We ran PBE on a neutral S-on-Se antisite (next to 3 Sn) in TiSn3S6Se2 in Cm (24-atom cell) and found that its mean outward shift of the defect site's first shell of neighbours is -0.015 Å and its largest shift of a host atom is 0.022 Å. We ran r²SCAN on a neutral lattice vacancy in V in Im3̄m, cubic (32-atom host supercell) and found that its mean outward shift of the defect site's first shell of neighbours is -0.174 Å and its largest shift of a host atom is 0.174 Å. When a neutral S vacancy in B1 CdS (32-atom host supercell) is calculated with PBEsol, the mean outward shift of the defect site's first shell of neighbours is 0.076 Å and the largest shift of a host atom is 0.076 Å. When a neutral Sc-on-In antisite defect (site 2 of 2) in Sc₂In₂AlN₅ in Imm2, orthorhombic (30-atom host supercell) is calculated with PBEsol, the mean outward shift of the defect site's first shell of neighbours is -0.054 Å and the largest shift of a host atom is 0.079 Å. When a neutral Zr vacancy in ZrGeSb in P4/nmm, tetragonal (24-atom host supercell) is calculated with PBEsol, the mean outward shift of the defect site's first shell of neighbours is -0.043 Å and the largest shift of a host atom is 0.182 Å. We ran PBEsol on a neutral Ga vacancy (site 1 of 3) in GaAlN₂ in Cm, monoclinic (36-atom host supercell) and found that its mean outward shift of the defect site's first shell of neighbours is 0.168 Å and its largest shift of a host atom is 0.185 Å. When a neutral Sb vacancy in Al3As2Sb in Imm2 (30-atom cell) is calculated with PBEsol, the mean outward shift of the defect site's first shell of neighbours is -0.286 Å and the largest shift of a host atom is 0.671 Å. When a neutral O vacancy (next to 1 Ge and 2 Ti) in TiGeO₄ in Cmmm, orthorhombic (24-atom host supercell) is calculated with PBE, the mean outward shift of the defect site's first shell of neighbours is -0.145 Å and the largest shift of a host atom is 0.702 Å. When a neutral Nb vacancy in NbWS₃Se in P3m1, trigonal (24-atom host supercell) is calculated with rev-vdW-DF2, the mean outward shift of the defect site's first shell of neighbours is 0.050 Å and the largest shift of a host atom is 0.068 Å. We ran PBEsol on a neutral Ag-on-Li antisite defect in LiAg₂Ga in Fm3̄m, cubic (32-atom host supercell) and found that its mean outward shift of the defect site's first shell of neighbours is 0.053 Å and its largest shift of a host atom is 0.053 Å. We ran PBEsol on a neutral O vacancy (site 2 of 8) in CdZnAl₄O₈ in Cm, monoclinic (28-atom host supercell) and found that its mean outward shift of the defect site's first shell of neighbours is 0.257 Å and its largest shift of a host atom is 0.527 Å. When a neutral C-on-N antisite defect (site 5 of 5) in Zr₈C₃N₅ in P1, triclinic (32-atom host supercell) is calculated with PBEsol, the mean outward shift of the defect site's first shell of neighbours is -0.004 Å and the largest shift of a host atom is 0.016 Å. When a neutral Zr vacancy in D023 ZrAl3 in I4/mmm (40-atom cell) is calculated with r²SCAN, the mean outward shift of the defect site's first shell of neighbours is -0.062 Å and the largest shift of a host atom is 0.138 Å. When a neutral In vacancy in Cu₂InGaTe₄ in I4̄, tetragonal (32-atom host supercell) is calculated with PBEsol, the mean outward shift of the defect site's first shell of neighbours is -0.279 Å and the largest shift of a host atom is 0.284 Å. We ran rVV10 on a neutral S-on-Sb antisite defect in MnSbS₃ in R3̄, rhombohedral (30-atom host supercell) and found that its mean outward shift of the defect site's first shell of neighbours is -0.179 Å and its largest shift of a host atom is 0.187 Å. When a neutral S vacancy (site 1 of 4) in HgZnGa4S8 in P1 (28-atom cell) is calculated with PBE, the mean outward shift of the defect site's first shell of neighbours is -0.060 Å and the largest shift of a host atom is 0.552 Å. When a neutral Sn vacancy (site 5 of 5) in Sn₅C₄Ge in Cm, monoclinic (30-atom host supercell) is calculated with r²SCAN+rVV10, the mean outward shift of the defect site's first shell of neighbours is 0.269 Å and the largest shift of a host atom is 0.343 Å. When a neutral Al vacancy (site 3 of 5) in WMoAl₁₀ in P312, trigonal (36-atom host supercell) is calculated with PBE, the mean outward shift of the defect site's first shell of neighbours is -0.024 Å and the largest shift of a host atom is 0.141 Å. We ran PBEsol on a neutral O vacancy (next to 1 Al and 3 Zn) in ScZnAlO₄ in R3m, rhombohedral ((0001) biaxial strain ε = -3% (indexed on the ordered crystal's axes), 28 atoms per cell) and found that its mean outward shift of the defect site's first shell of neighbours is -0.135 Å and its largest shift of a host atom is 0.278 Å. When a neutral Ge vacancy in WGeSi in I4mm, tetragonal (biaxial ε∥ = -1% on (001), 27 atoms/cell) is calculated with PBE, the mean outward shift of the defect site's first shell of neighbours is -0.037 Å and the largest shift of a host atom is 0.224 Å. We ran PBE on a neutral W vacancy in WMoN₂ in P3m1, trigonal (36-atom host supercell) and found that its mean outward shift of the defect site's first shell of neighbours is 0.056 Å and its largest shift of a host atom is 0.290 Å. We ran r²SCAN on a neutral Te vacancy (site 4 of 5) in MgZn₄Te₅ in Cm, monoclinic (30-atom host supercell) and found that its mean outward shift of the defect site's first shell of neighbours is -0.029 Å and its largest shift of a host atom is 1.192 Å. When a neutral Se-on-Hg antisite defect in CdHgSSe in P3m1, trigonal (36-atom host supercell) is calculated with PBE, the mean outward shift of the defect site's first shell of neighbours is 0.080 Å and the largest shift of a host atom is 0.111 Å. We ran PBEsol on a neutral W vacancy in CsNbWO₆ in Imma, orthorhombic (36-atom host supercell) and found that its mean outward shift of the defect site's first shell of neighbours is 0.433 Å and its largest shift of a host atom is 0.580 Å.